First-principles data

hexagonal AgPdMg [P6_3/mmc, #194] / r2SCAN meta-GGA / volume: 16.4 Å^3/atom
monoclinic Ga2Li2Te3S [C2, #5] / r2SCAN meta-GGA / formation energy: -0.84 eV atom⁻¹